Calculations on the gas-phase reaction ZrCp2(OiPr)2 → ZrCp2H(OiPr) + Me2CO with ωB97M-V//PBE0-D3(BJ) (remark: not checked against measurements) yield an enthalpy of reaction at 298 K of 177.0 kJ/mol, a reaction Gibbs free energy at 298 K and 1 bar of 118 kJ/mol, a reaction Gibbs free energy at 500 K and 1 bar of 77 kJ/mol and a reaction Gibbs free energy at 700 K and 1 bar of 36 kJ/mol. With CCSD(T)//PBE0-D3(BJ), we obtain for the gas-phase reaction Ir(EtCp)(CO)2 + NH3 → Ir(NH2)(CO)2 + EtCpH (remark: not checked against measurements) an enthalpy of reaction at 298 K of 158.7 kJ/mol. With PBE0-D3(BJ), we obtain for the gas-phase reaction SiH2F2 → SiHF2 + H (remark: not checked against measurements) an enthalpy of reaction at 298 K of 380.8 kJ/mol and a ΔrS(298 K, 1 bar) of 124 J/(mol K). With ωB97M-V//ωB97X-D3(BJ), we obtain for gas-phase CH3OH activation by Ir(acac)(CO) via oxidative addition to form IrH(CH3O)(acac)(CO) (acac: acetylacetonate) (remark: this method missed its lab check on transition metals' reaction enthalpies) a ΔH_rxn at 298 K of -120.4 kJ/mol, a ΔrG(100 °C, 1 bar) of -57.5 kJ/mol, a ΔrG(200 °C, 1 bar) of -40.3 kJ/mol, a ΔrG(300 °C, 1 bar) of -23.2 kJ/mol and a ΔrG(400 °C, 1 bar) of -6.2 kJ/mol. Calculations on the gas-phase reaction ScCp3 + NH3 → ScCp2(NH2) + CpH with ωB97M-V//PBE0-D3(BJ) (remark: not checked against measurements) yield an enthalpy of reaction at 298 K of 16.3 kJ/mol, a reaction Gibbs free energy at 298 K and 1 bar of 1 kJ/mol, a reaction Gibbs free energy at 500 K and 1 bar of -9 kJ/mol and a reaction Gibbs free energy at 700 K and 1 bar of -19 kJ/mol. Calculations on the gas-phase reaction Zn(OiPr)2 + NH3 → Zn(NH2)(OiPr) + iPrOH with ωB97M-V//PBE0-D3(BJ) (remark: not checked against measurements) yield an enthalpy of reaction at 298 K of 17.4 kJ/mol, a reaction Gibbs free energy at 298 K and 1 bar of 7 kJ/mol, a reaction Gibbs free energy at 500 K and 1 bar of -3 kJ/mol and a reaction Gibbs free energy at 700 K and 1 bar of -13 kJ/mol. With r²SCAN-D4//PBE0-D3(BJ), we obtain for the gas-phase reaction Al(OiPr)3 → Al(OH)(OiPr)2 + propene (remark: not checked against measurements) an enthalpy of reaction at 298 K of 62.4 kJ/mol. Calculations on the gas-phase ligand exchange Pt(CH3)3Cp + AlH3 → PtH(CH3)2Cp + AlH2(CH3) with PBE0-D3(BJ)//ωB97X-D3(BJ) (remark: not checked against measurements) yield a ΔH_rxn at 298 K of -60.1 kJ/mol. With CCSD(T)//PBE0-D3(BJ), we obtain for the gas-phase reaction SiH2(CH3)2 → C2H6 + SiH2 (remark: not checked against measurements) an enthalpy of reaction at 298 K of 268.5 kJ/mol. With ωB97M(2)//PBE0-D3(BJ), we obtain for the gas-phase reaction Zn(vinyl)2 → ZnH(vinyl) + C2H2 (remark: not checked against measurements) an enthalpy of reaction at 298 K of 159.5 kJ/mol. With ωB97M-V//ωB97X-D3(BJ), we obtain for the gas-phase reaction Si(CH3)2(N(CH3)2)2 + SiH(NH2)3 → SiH(CH3)2(N(CH3)2) + Si(NH2)3(N(CH3)2) (second reactant: a molecular model of a hydride on nitride; surface modeled: silicon nitride) (remark: not checked against measurements) a ΔH_rxn at 298 K of -0.7 kJ/mol, a ΔrG(100 °C, 1 bar) of -2.6 kJ/mol, a ΔrG(200 °C, 1 bar) of -3.3 kJ/mol, a ΔrG(300 °C, 1 bar) of -4.0 kJ/mol and a ΔrG(400 °C, 1 bar) of -4.7 kJ/mol. With PBE0-D3(BJ), we obtain for the gas-phase reaction Ga(NEtMe) → GaH + MeN=CHMe (remark: not checked against measurements) an enthalpy of reaction at 298 K of 165.0 kJ/mol and an entropy change of the reaction at 298 K and 1 bar of 145 J/(mol K). With r²SCAN-D4//ωB97X-D3(BJ), we obtain for the gas-phase formation of CuH and AlH2I from CuI and AlH3 via ligand exchange (remark: not checked against measurements) a ΔH_rxn at 298 K of -0.5 kJ/mol. Calculations on the gas-phase reaction Hf(MeCp)2Me(OMe) + H2O → Hf(MeCp)2(OH)(OMe) + CH4 with PBE0-D3(BJ) (remark: not checked against measurements) yield an enthalpy of reaction at 298 K of -138.5 kJ/mol and an entropy change of the reaction at 298 K and 1 bar of -7 J/(mol K). Calculations on the gas-phase formation of VO(C2H5)Cl2 and Zn(C2H5)Cl from VOCl3 and Zn(C2H5)2 via ligand exchange with r²SCAN-D4//ωB97X-D3(BJ) (remark: not checked against measurements) yield a ΔH_rxn at 298 K of -49.0 kJ/mol. With ωB97M-V//ωB97X-D3(BJ), we obtain for the gas-phase silylation HfF4 + SiH4 → Hf(SiH3)F3 + HF (remark: not checked against measurements) a ΔH_rxn at 298 K of 222.0 kJ/mol, a ΔrG(100 °C, 1 bar) of 214.0 kJ/mol, a ΔrG(200 °C, 1 bar) of 212.1 kJ/mol, a ΔrG(300 °C, 1 bar) of 210.0 kJ/mol and a ΔrG(400 °C, 1 bar) of 207.9 kJ/mol. With CCSD(T)//PBE0-D3(BJ), we obtain for the gas-phase reaction SiH2Me2 → SiHMe + CH4 an enthalpy of reaction at 298 K of 219.8 kJ/mol. Calculations on the gas-phase reaction Hf(NiPr2)4 → Hf(NHiPr)(NiPr2)3 + propene with r²SCAN-D4//PBE0-D3(BJ) (remark: not checked against measurements) yield an enthalpy of reaction at 298 K of 18.1 kJ/mol. Calculations on the gas-phase reaction SiBr3I → SiBr3 + I with optB88-vdW//PBE0-D3(BJ) yield an enthalpy of reaction at 298 K of 263.5 kJ/mol. Calculations on the gas-phase ligand exchange Al(C2H5)3 + AlH3 → AlH(C2H5)2 + AlH2(C2H5) with CCSD(T)//ωB97X-D3(BJ) (remark: not checked against measurements) yield a ΔH_rxn at 298 K of 1.4 kJ/mol. With r²SCAN-D4//ωB97X-D3(BJ), we obtain for the abstraction reaction RuCl4 + SiCl3 → RuCl3 + SiCl4 in the gas phase (remark: the same calculation in ωB97M-V missed its lab check on transition metals' reaction enthalpies; a ground state's spin is unsure) a ΔH_rxn at 298 K of -191.8 kJ/mol. With PW6B95-D3(BJ)//ωB97X-D3(BJ), we obtain for the homogeneous gas reaction MoOCl3 + H2 → MoH(OH)Cl3 (addition route) (remark: not checked against measurements) a ΔH_rxn at 298 K of 66.5 kJ/mol. With ωB97M(2)//PBE0-D3(BJ), we obtain for the gas-phase reaction W(OiPr)6 → WH(OiPr)5 + Me2CO (remark: not checked against measurements) an enthalpy of reaction at 298 K of 162.7 kJ/mol. Calculations on the gas-phase formation of TaF4I and AlFI2 from TaF5 and AlI3 via ligand exchange with ωB97M-V//ωB97X-D3(BJ) (remark: not checked against measurements) yield a ΔH_rxn at 298 K of 17.0 kJ/mol, a ΔrG(100 °C, 1 bar) of 9.4 kJ/mol, a ΔrG(200 °C, 1 bar) of 7.1 kJ/mol, a ΔrG(300 °C, 1 bar) of 4.9 kJ/mol and a ΔrG(400 °C, 1 bar) of 2.6 kJ/mol. Calculations on the gas-phase reaction AlBrI2 → AlI2 + Br with CCSD(T)//PBE0-D3(BJ) (remark: not checked against measurements) yield an enthalpy of reaction at 298 K of 401.1 kJ/mol. With ωB97M(2)//PBE0-D3(BJ), we obtain for the gas-phase reaction CH2CO → CH2 + CO (remark: not checked against measurements) an enthalpy of reaction at 298 K of 330.1 kJ/mol. Calculations on the gas-phase reaction BMe2(OiPr) → BHMe2 + Me2CO with ωB97M-V//PBE0-D3(BJ) (remark: not checked against measurements) yield an enthalpy of reaction at 298 K of 193.1 kJ/mol, a reaction Gibbs free energy at 298 K and 1 bar of 139 kJ/mol, a reaction Gibbs free energy at 500 K and 1 bar of 101 kJ/mol and a reaction Gibbs free energy at 700 K and 1 bar of 65 kJ/mol. Calculations on the gas-phase reaction Sc(OiPr)3 + H2O → Sc(OH)(OiPr)2 + iPrOH with PBE0-D3(BJ) (remark: not checked against measurements) yield an enthalpy of reaction at 298 K of 10.3 kJ/mol and an entropy change of the reaction at 298 K and 1 bar of 30 J/(mol K). Calculations on the gas-phase reaction Co(acac)(cod) + NH3 → Co(NH2)(cod) + Hacac (acac: acetylacetonato, cod: 1,5-cyclooctadiene) with PBE0-D3(BJ) (remark: not checked against measurements; a ground state's spin is unsure) yield an enthalpy of reaction at 298 K of 135.5 kJ/mol and an entropy change of the reaction at 298 K and 1 bar of 49 J/(mol K). With optB88-vdW//PBE0-D3(BJ), we obtain for the gas-phase reaction TiI3 → TiI2 + I (remark: not checked against measurements) an enthalpy of reaction at 298 K of 314.2 kJ/mol. Calculations on the gas-phase protolysis Cu(iPr-amd) + N2H4 → Cu(NH2NH) + HiPr-amd (HiPr-amd: N,N'-diisopropylacetamidine, iPr-amd: N,N'-diisopropylacetamidinate) with r²SCAN-D4//ωB97X-D3(BJ) (remark: the same calculation in ωB97M-V missed its lab check on transition metals' reaction enthalpies) yield a ΔH_rxn at 298 K of 55.8 kJ/mol. Calculations on the gas-phase oxidative addition IrCp(CO) + HI → IrHCpI(CO) with CCSD(T)//ωB97X-D3(BJ) (remark: the same calculation in ωB97M-V missed its lab check on transition metals' reaction enthalpies; strong spin-orbit coupling is left out) yield a ΔH_rxn at 298 K of -302.7 kJ/mol.